DFT results

We ran LAK on r2SCAN geometries on an O atom (bonded to 1 In and 2 Ga; 2.74 Å from the defect) at an O vacancy holding one H (charge +1; as H on metal; the missing O was bonded to 2 Ga and 1 Zn; nearest metals Ga at 1.8 Å, Zn at 2.0 Å, Ga at 2.7 Å, Zn at 3.1 Å and Zn at 3.6 Å) in low-density amorphous InGaZnO<sub>4</sub> (5.24 g/cm³) (remark: such values missed their lab check; a learned potential made the glass) and found that its ¹⁷O NMR quadrupolar coupling parameter C_Q is 4.74 MHz.
When wurtzite AlN:Be (6.25% of cation sites) with compensating N vacancies (2.08% of N sites) (stress-free, one quasi-random Al45Be3N47 cell) is calculated with DFT (PBEsol), the static relative permittivity ε<sub>r</sub> normal to c at constant strain is 8.45 and the ε<sub>∥</sub>(0) for E ∥ c at fixed strain is 10.02.